DFT results

Q: What does DFT-r2SCAN give for tetragonal Cu1 Mn2 Ni2 Pd1 [I4mm]?
A: The energy of formation is -0.2 eV per atom.

Task: estimate the DFT-PBEsol result for monoclinic Ag1 Au3 Sn1 [C2/c].
Answer: density of states within about 0.2 eV of the Fermi level 0.286 states/eV per atom

Task: estimate the OFR2 result for tetragonal Co1 Fe6 Si1 [P4/mmm] (remark: doubtful: it includes the strain energy of another functional's geometry).
Answer: energy of formation -0.2 eV per atom

Task: estimate the DFT-PBEsol result for orthorhombic Al3 Au2 Hf1 Pt1 Zr2 [Amm2] (biaxial ε<sub>∥</sub> = -4.5%, (001) plane).
Answer: density of states within about 0.2 eV of the Fermi level 0.368 states/eV per atom, energy relative to the unstrained cell 62.05 meV/atom and mean in-plane stress, positive in tension -12.65 GPa

Q: What does PET-OMAD-S (machine-learned potential) give for monoclinic Ba1 In4 Sb2 [C2/m] (sheared by +1.5% between the [001] and [010] axes)?
A: The energy relative to the unstrained cell is 0.338 meV/atom and the shear stress is 0.247 GPa.

Task: estimate the DFT-PBEsol result for K2Sb2TeSe3 [P1] (on the lattice of Rb2Sb2TeSe3) (remark: doubtful).
Answer: hole mass (harmonic mean over directions) 1.484 m_e

Task: estimate the DFT-PBEsol result for MnRu2PtNi4 [P4/mmm] (on the lattice of MnCo2PtNi4).
Answer: mean distance to the nearest neighbour 2.491 Å and mean distance from the Ru site to its 12 nearest neighbours 2.514 Å

Task: estimate the HSE06+D3(BJ) result for monoclinic C<sub>16</sub>H<sub>6</sub>Cl<sub>2</sub>N<sub>4</sub> [P2<sub>1</sub>/c] (2 GPa).
Answer: lowest optical phonon at the zone centre (negative if imaginary) 23.66 cm⁻¹

Q: What does DFT-HSE06 give for trigonal Ir3 Ru3 Ti2 [P-3m1]?
A: The energy of formation is -0.5 eV per atom.

Q: What does MACE-MPA-0 (machine-learned potential) give for monoclinic Mo1 Si4 W2 Zr1 [C2/m] (remark: doubtful: it relaxed to a cell whose proportions differ from the given one's by over 8%)?
A: The shear modulus (Hill average) is 34.65 GPa, the Young's modulus (Hill average) is 97.59 GPa, the Poisson's ratio (Hill average) is 0.408, the longitudinal speed of sound in a polycrystal is 5.022 km/s, the transverse speed of sound in a polycrystal is 1.979 km/s and the elastic Debye temperature is 266.9 K.

Q: What does DFT-HSE06 give for rhombohedral Cd1 Se4 Te1 Zn4 [R3m] (biaxial ε<sub>∥</sub> = +1%, (0001) plane)?
A: The volume is 26 Å³ per atom.

Task: estimate the vdW-DF3-opt1 result for CdCN2 [R-3m] (-1.6% biaxial strain in the (0001) plane) (remark: doubtful).
Answer: hole mass (harmonic mean over directions) 0.791 m_e